Crystal  Space group  System  Functional  Remark  Result  observed
Hf2N  P4_2/mnm, No. 136  -  PBEsol  -  density of states within about 0.2 eV of the Fermi level 0.409 states/eV per atom  -
PtTiSi2  Pmmm, No. 47  -  BLYP  doubtful: it includes the strain energy of another functional's geometry  energy of formation -0.28 eV/atom  -
GeAt2  P6_3mc, No. 186  -  LDA  -  calculated smallest direct gap 1.183 eV  -
Pd2Ge  P63/mmc  -  WC  -  density of states within about 0.2 eV of the Fermi level 0.541 states/eV per atom  -
Zn3Mg2O5  Imm2, No. 44  -  PBEsol  -  mean electron mass 0.24 m_e  -
SrSiS3  Pm-3m  -  LDA  -  energy of formation -1.10 eV/atom  -
Sn3Mg4  Immm, No. 71  at 1.5 GPa  PET-OMat-S (machine-learned potential)  -  volume 23.0 Å³/atom  -
La3SO3  R-3, No. 148  -  rMS-RPBEl  -  calculated band gap 0.53 eV  -
SnBr2  Pnma  +3% uniaxial strain along [001]  HSE06  -  calculated smallest direct gap 3.114 eV  unstrained SnBr2 (Pnma): band gap 3.4 eV
CS2  P4_2/mnm, No. 136  -  r2SCAN+D3(BJ)  -  calculated band gap 3.16 eV  -
Al2GaSb3  P6_3mc, No. 186  -  HSE06  -  calculated band gap 1.10 eV  -
Y2O2Te  I4/mmm, No. 139  -1% equibiaxial strain in (110)  optB88-vdW  -  hole mass (harmonic mean over directions) 0.439 m_e; energy relative to the unstrained cell 2.095 meV/atom; mean in-plane stress, positive in tension -1.767 GPa  -
Au3Ag5  P2/m, No. 10  -  HSE03  -  volume 17.6 Å³/atom  -
CoKO2  R-3m, No. 166  -  LDA  -  mean electron mass 1.25 m_e  -
IrSc2Lu4O12  P1, No. 1  -  MACE-MPA-0 (machine-learned potential)  -  volume 12.5 Å³/atom  -
BiInNa2I6  R3, No. 146  -  rSCAN  doubtful  mean electron mass 0.63 m_e  -
Hg3Cd2S2Se3  Cm, No. 8  -3.6% equibiaxial strain in (100)  Stillinger-Weber (force field)  -  energy relative to the unstrained cell 22.66 meV/atom; mean in-plane stress, positive in tension -3.827 GPa  -
Ti2CrRu  Fm-3m  -  LDA  -  net moment 0.00 μB/atom  -
NiAg2CuO4  P2/m  -0.5% biaxial strain in the (001) plane  PBEsol  -  density of states within about 0.2 eV of the Fermi level 0.553 states/eV per atom; spin polarisation near the Fermi level -20.03 %; largest spin moment on one atom 0.500 μB  -
AlTi2BaO6  Cm, No. 8  -  PBEsol  -  calculated band gap 0.00 eV  -
Bi2Zn  P-3m1, No. 164  +3.6% shear, axes [1-100] and [0001]  r²SCAN  -  mean distance to the nearest neighbour 2.792 Å; shortest distance from Bi to its first shell of neighbours 2.792 Å; longest distance from Bi to its first shell of neighbours 3.096 Å  -
VCu2SeS3  Cm, No. 8  -  rev-vdW-DF2  -  energy of formation -0.54 eV/atom  -
LaPt2SbAs  P4/nmm  -  r2SCAN+SOC  -  volume 21.3 Å³/atom  -
Pb8S3O2SeTe2  Pmm2  -  WC  doubtful: it includes the strain energy of another functional's geometry  energy of formation -0.50 eV/atom  -